Computed values

DFT-HSE06 run on Cu2WSe4 [I-42m, tetragonal] finished: theoretical monolayer band gap = 2.05 eV
r2SCAN+rVV10 run on Ba2Zn [I4/mmm] finished: theoretical monolayer band gap = 0.00 eV